Calculated properties

| Formula | Symmetry | System | Method | Calculated G0W0 bandgap mismatch relative to a target of 2.3 eV [eV] |
|---|---|---|---|---|
| LiIn2P2 | R-3m | start: r²SCAN | derived from G₀W₀@r2SCAN | 1.01 |
| CsRb2OBr | P4/mmm | - | derived from G₀W₀@r2SCAN | 0.20 |
| Ge2I3Br | R-3m | start: r²SCAN | derived from G₀W₀@r2SCAN | 0.45 |
| In2Se2S | Cc | start: r²SCAN | derived from G₀W₀@r2SCAN | 0.10 |
| RbPt2Se3 | R-3m | - | derived from G₀W₀@r2SCAN | 0.55 |